When γ-SnF2 in No. 92 is calculated with r2SCAN meta-GGA, the electron DOS effective mass is 1.4 m0, the N_c at 300 K is 4.2e+19 cm⁻³, the spacing of the two lowest CBs is 0.00 eV, the m_h* is 1.5 m0, the effective hole mass for density of states calculations is 1.5 m0 and the valence band effective density of states N_v at 300 K is 4.6e+19 cm⁻³.

We ran r2SCAN meta-GGA on La4Zn2GaAl in R-3m and found that its K_0 is 50 GPa.